gas-phase ligand exchange between NbH₃Cl₂ and AlH₃ to form NbH₄Cl and AlH₂Cl by ωB97X-D3(BJ) → Nb-Cl distance (reacting bond in the first reactant) 2.26 Å, Nb-Cl Mayer bond order (reacting bond in the first reactant) 1.11, Hirshfeld charge on the Nb in the first reactant 0.62 e, Al-H distance (reacting bond in the second reactant) 1.59 Å, Al-H Mayer bond order (reacting bond in the second reactant) 0.95, Hirshfeld charge on the Al in the second reactant 0.49 e
the gas-phase ligand exchange GeCl4 + SiF4 → GeCl3F + SiClF3 by transition-state theory with Eckart tunneling on ωB97M-V//ωB97X-D3(BJ) (remark: not checked against measurements) → log10 of the rate constant in cm³ molecule⁻¹ s⁻¹ (100 °C, high-pressure limit) -37.3, log10 of the rate constant in cm³ molecule⁻¹ s⁻¹ (200 °C, high-pressure limit) -32.3, log10 of the rate constant in cm³ molecule⁻¹ s⁻¹ (300 °C, high-pressure limit) -29.1, log10 of the rate constant in cm³ molecule⁻¹ s⁻¹ (400 °C, high-pressure limit) -26.8
the gas-phase oxidative addition Ru(PhEt) + H2S → RuH(PhEt)(SH), PhEt: ethylbenzene by ωB97M-V//ωB97X-D3(BJ) (ωB97X-V for some structures) (remark: this method missed its lab check on activation energies) → activation enthalpy at 298 K (from separated reactants, triplet path) -80.1 kJ/mol
α-quartz germanium dioxide, substitutional Al on the Ge site paired with substitutional P on the Ge site, charge 0, C1 symmetry, local vibrational mode: the 8th highest of 12, in a phonon gap by DFT (r2SCAN) (remark: its lab check passed, but had no case like this) → harmonic wavenumber 417 cm-1, harmonic wavenumber (¹⁸O in place of ¹⁶O at an O 1.55 Å from the defect's P) 410 cm-1
reaction of adsorbed MoCl₄ with adsorbed Al to give adsorbed MoCl₃ and adsorbed AlCl on Mo(321) pre-covered with 5.4 Al atoms per nm², 1.11 nm² cell by r2SCAN+rVV10//rev-vdW-DF2 (remark: the same calculation in rev-vdW-DF2 missed its lab check on clean surfaces' barriers; the clean surface was searched harder than the layer; only an estimate, as no saddle converged) → energy of the transition state less that on the clean surface, both relative to the gas 2.21 eV
a-Al₂O₃ on a-In₃GaZn₂O₈, O atom (bonded to 1 Ga at 1.83 Å, 1 Zn at 1.84 Å and 1 In at 2.16 Å; 3.7 Å from the defect's centre; 1.8 Å into the amorphous In3GaZn2O8 from the interface) at an In vacancy with added H (charge 0; 1.7 Å into the amorphous In3GaZn2O8 from the interface) in a stack by r2SCAN ΔSCF on HSE06 geometries (remark: atoms' shifts narrowly missed their lab check; one small model of the interface) → core-level O 1s binding-energy shift (relative to the mean line inside the amorphous In3GaZn2O8 without the defect) -0.64 eV
gas-phase SiH₄ activation by Ir(CH₂CHCH₂)(CO)₂ through oxidative addition to yield IrH(CH₂CHCH₂)(SiH₃)(CO)₂ by CCSD(T)//ωB97X-D3(BJ) (remark: the same calculation in ωB97M-V missed its lab check on transition metals' reaction enthalpies) → reaction enthalpy at 298 K -75.2 kJ/mol
niobium trialuminide (NbAl₃) in I4/mmm, vacancy-mediated Ti diffusion, on Al's site, paired with a vacancy of Al by DFT (r2SCAN) (remark: this method missed its lab check; an upper bound) → activation energy of diffusion at a fixed vacancy concentration 1.21 eV
a-HfO₂ at a surface coverage of 6.7 OH/nm², reaction O-H* + InMe3 → O-InMe2* + CH4 (first ligand exchange), 1.19 nm² cell by r2SCAN+rVV10 (remark: one patch of a glass that a learned potential made) → H-C distance at the transition state (a bond that the reaction forms) 1.40 Å, In-O distance at the transition state (a bond that the reaction forms) 3.18 Å, O-H distance at the transition state (a bond that the reaction breaks) 1.25 Å, In-C distance at the transition state (a bond that the reaction breaks) 2.41 Å, lower bound on the transition state's imaginary frequency 1136 cm-1
dimolybdenum carbide (Mo₂C) in Pbcn, interstitial F diffusion, at the highest saddle for diffusion in three dimensions, F next to 4 Mo and 3 C by DFT (r2SCAN) (remark: rough, from a coarse k-mesh) → relaxation volume 12.1 Å³
Rh interstitial in a-Ta₃N₅, charge +1, Fermi level at mid-gap, mean over cells' lowest sites by DD-PBE0 on r2SCAN geometries (remark: not checked against measurements; a learned potential made the glass) → solution energy (against a free Rh atom) -5.45 eV
bare Au(111), ordered monolayer of the phosphonic acid C2H7O3P (R-PO(OH)2 → RPO3H* + ½ H2, R = ethyl), 3.92 molecules per nm², 2 per cell by rev-vdW-DF2 (remark: without the herringbone reconstruction) → mean number of bonds to the surface 2 per molecule, mean bond length from the molecule's O to the surface's Au 2.31 Å
Ga dangling bond back-bonded to three N atoms near the HfO₂/GaN(0001) interface, 0.7 Å into the GaN from interface 1, the Ga face, (0001), of GaN against HfO2, total charge 0, reaction: Ga-H + H2O → Ga-OH + H2 by DFT (r2SCAN) (remark: one path at one site in one model; only H's modes are counted, with one too many at the saddle; not checked against measurements) → zero-point correction to the forward barrier (with hydrogen) -0.125 eV, zero-point correction to the forward barrier (with deuterium) -0.088 eV, zero-point correction to the reverse barrier (with hydrogen) -0.020 eV, zero-point correction to the reverse barrier (with deuterium) -0.014 eV, zero-point correction to the reaction energy (with hydrogen) -0.105 eV, zero-point correction to the reaction energy (with deuterium) -0.074 eV
Ir in place of one Rh atom 4.3 Å below the Al/Rh-terminated RhAl(110) surface by rev-vdW-DF2 (remark: this method missed its lab check on pure metals; run without spin, though it may be magnetic) → substitution energy (Ir taken from solid Ir, Rh returned to solid Rh) 0.25 eV
a-In–Ga–Zn–O with cation ratio In:Ga:Zn = 1:3:6, In atom (bonded to 5 O; 3.18 Å from the defect) at interstitial H (charge -1; as a hydroxyl; nearest metals Zn at 2.5 Å, Zn at 2.6 Å, In at 2.7 Å, In at 2.8 Å and In at 3.1 Å) by DFT (r2SCAN) (remark: such values missed their lab check, which had only other elements; a learned potential made the glass; metals trap two of the electrons, and in HSE06 such forms are almost never as stable as charge +1) → quadrupole coupling C_Q of ¹¹⁵In 174 MHz, field-gradient asymmetry η 0.85
Li_W substitutional defect in amorphous W₄N, mean over sites by PBEsol on r2SCAN geometries (remark: not checked against measurements; a learned potential made the glass; some hops don't start from their lowest state; only 1 site gave a value; sites were chosen for an easy hop of the host's atom) → binding energy to a neighbouring W vacancy (positive if they attract) 0.54 eV, barrier to hop into a neighbouring W vacancy 0.10 eV, activation energy of the vacancy hop relative to W's own (barrier difference less binding) -0.98 eV
InAlP₂ in P4̄m2, substitutional As on the Al site by DD-RSH-CAM → distance from the As atom to its nearest neighbour, P (charge +2) 2.35 Å, displacement of the As atom from the lattice site (charge +2) 0.00 Å, distance from the As atom to its nearest neighbour, P (charge -1) 2.51 Å, displacement of the As atom from the lattice site (charge -1) 0.01 Å
molybdenum disilicide (MoSi₂) in I4/mmm, one B atom captured by the Mo monovacancy, B next to 4 Si and 3 Mo, including the vacancy's formation, B taken from B2H6 with release of H2, removed Mo referred to the pure element by r2SCAN+rVV10 on rescaled r2SCAN geometries (remark: not checked against measurements; vacancy energies converge slowly with the cell's size in this crystal) → solution energy (without zero-point energy) 5.55 eV, solution energy (with zero-point energy from r2SCAN) 5.23 eV
AlH(CH₃)₂_ad on the NiAl(110) facet terminated by both Al and Ni and already bearing PF₃ at a surface density of 3.2 nm⁻², 0.94 nm² cell by RPBE//rev-vdW-DF2 (remark: the same calculation in rev-vdW-DF2 missed its lab check on clean surfaces) → adsorption energy (negative if bound) -0.46 eV, change in adsorption energy from the clean surface (positive if weaker) 0.60 eV
zinc blende gallium phosphide in F4̄3m, substitutional Nb on the Ga site, charge +1, spin 1/2, about D2d symmetry, nucleus: Ga with 4 P at 2.35 to 2.41 Å, 3.88 Å from the atom with the most spin, mean of 4 alike by DD-PBE0 on HSE06 geometries → net spin on the atom (in its Voronoi cell) -0.001 electrons
wurtzite gallium nitride in P6₃mc, substitutional Nb on the Ga site, charge +1, spin 1/2, about C1 symmetry by PBEsol on HSE06 geometries → net spin on all the Ga atoms 0.12 electrons, net spin on all the N atoms 0.20 electrons, net spin on all the Nb atoms 0.68 electrons
aqueous H2O attack, assisted by H₃PO₄, on the Si-O bond of the Si(OH)₃-OSi(CH₃)₃ cluster (silylated oxide or low-k film model), 3 further explicit waters, etchant at 1 mol/L, associative path by ωB97M-V/SMD//B3LYP-D4 (remark: this method missed its lab check; in ωB97M-V/SMD it lies below a neighboring minimum, so is no barrier from that side) → Gibbs energy of the third transition state relative to the separated reactants (Si-O breaks, 25 °C) 80.0 kJ/mol
4H-SiC(0001):OH, with a 1:1 ratio of OH to top-layer Si atoms, ordered monolayer of the silanetriol C12H12O3Si (O-H* + R-Si(OH)3 → O-Si(OH)2R* + H2O, R = biphenyl-4-yl) by r2SCAN+rVV10 on rev-vdW-DF2 geometries (remark: this kind of calculation missed its lab check; on the hexagonally stacked one of this polytype's two terraces; the silanes aren't cross-linked; at one density or more, a packing that reacted further is lower, so the layer may not last) → packing density with the lowest energy per molecule (out of 3.49, 4.07 and 4.88) 3.49 molecules/nm²
α-quartz silica in P3₂21, substitutional Hf on the Si site paired with substitutional S on the O site, charge -1, spin 1/2, about C1 symmetry, nucleus: Si with 4 O at 1.60 to 1.62 Å, 4.89 Å from the atom with the most spin by PBEsol on HSE06 geometries (remark: this charge is never the stable one; the isotropic part lacks core polarization) → isotropic ²⁹Si hyperfine coupling a -50.2 MHz, axial ²⁹Si hyperfine coupling b (A∥ = a + 2b) -1.69 MHz